First-principles data

crystal & space group & theory & bulk modulus [GPa] \\
\hline
AgSbTe & C2/m & r²SCAN+rVV10 & 25 \\